Crystal	Space group	Case	Functional	Remark	Result
YTi₂Ir₂	I4/mmm	(100) face, t_film = 8.4 Å	HSE	-	average DOS within approximately ±0.2 eV of the Fermi level 0.841 states/eV per atom
ZrPtZn₂	F4̄3m	-	HSE	-	average DOS within approximately ±0.2 eV of the Fermi level 0.307 states/eV per atom; mean Fermi speed 4.133 10⁵ m/s
Mo₂Al	P3̄m1	(101̄1) face, t_film = 8.8 Å	r²SCAN	-	mean nearest-neighbour distance 2.575 Å; distance between the top and bottom atomic planes of the slab 7.669 Å; minimum nearest-neighbour distance 2.426 Å
NbIr₅Ga₄	P4/mmm	(110) face, t_film = 8.3 Å	HSE	doubtful	average DOS within approximately ±0.2 eV of the Fermi level 0.444 states/eV per atom
Cd₂ZnWO₆	P2₁/c	indium at the zinc position, substituted fraction x = 1/4	GGA-PBEsol	-	theoretical max. energy gap near E_F 2.304 eV; theoretical occupied-unoccupied gap 0.000 eV
Sc3Rh2In4	P-6	Ga substituting for In (12-fold site), 1 in 12	HSE	-	ΔE_sub -0.29 eV
Ga₁₃Si₂Al₅B₅As₂₅	Cm	mid pair	r²SCAN	doubtful: it includes the strain energy of another functional's geometry	E_int of the pair (< 0 for attraction) 0.301 eV
LaTa₂Fe₃	P4/mmm	(110) face, t_film = 8.6 Å	optPBE-vdW	doubtful	work function φ 3.71 eV